Computed values

Compound; Space group; System; Theory; Remark; Calculated energy band gap [eV]
PdPbF6; No. 148; biaxially strained by +2% in the (0001) plane, cell otherwise fixed; hybrid DFT (HSE06); doubtful: it relaxed to a cell whose proportions differ from the given one's by over 8%; 3.52
InAl5Sb6; No. 156; -; M06-HF; -; 5.38
Be2PN3; No. 36; -; hybrid DFT (HSE06); -; 6.36
VPd3Cu2; No. 123; -; hybrid DFT (HSE06); -; 0.00
TaNi2Si2; No. 139; -; HSEsol; -; 0.00
Rb2PtSe2; No. 71; -; hybrid DFT (HSE06); -; 2.04
ordered Sc0.5Al0.5N; No. 12; -; HISS; -; 3.30
Zn2ZrO4; No. 227; -; RS-DDH; -; 5.16